Computed values

180° (010) wall between ferroelectric domains of Pca21 orthorhombic Hf₀.₅Zr₀.₅O₂, with the tetragonal pattern reversed and the polar layers in register, which is locally Pbca, cations ordered in planes that alternate along c, at -1% biaxial strain across the polar axis; r2SCAN+rVV10; mean bond length of Hf (inside a domain) 2.135 Å; mean bond length of Zr (inside a domain) 2.150 Å; mean bond length of Hf (at the wall) 2.133 Å; mean bond length of Zr (at the wall) 2.149 Å; mean bond length of Hf (at the moving wall's transition state) 2.174 Å; mean bond length of Zr (at the moving wall's transition state) 2.184 Å
single water molecule incorporated molecularly or as two hydroxyl groups in amorphous indium gallium zinc oxide (In:Ga:Zn = 3:2:1), at a site beside a void where it rests at charge 0 as two hydroxyls, with O bonded to Ga at 1.98 Å, In at 2.23 Å, In at 2.44 Å, and O bonded to Ga at 1.97 Å, In at 2.18 Å, Fermi level at the conduction band minimum, against water vapour; DD-PBE0 (remark: a learned potential made the glass; not checked against measurements, and a related check on crystals missed; without dispersion; one site in one model); formation energy (charge 0) -1.06 eV